Simulation summary

We ran DFT (LDA) on rocksalt chromium nitride (remark: not the ground state) and found that its mass density is 6.886 g/cm3, its mean nearest-neighbour distance is 1.996 Å, its unit-cell edge length a is 3.993 Å and its average nearest-neighbor distance at the 6-coordinate Cr site is 1.996 Å. Experimentally, it has a density of 6.14 g/cm³ (cubic, theoretical density) and a = 4.14 Å (fcc metal lattice, 298 K).

We ran PBEsol+U on tetragonal La2FeScO6 (space group P4/mmm, No. 123) and found that its average volume per atom is 12.0 A^3/atom.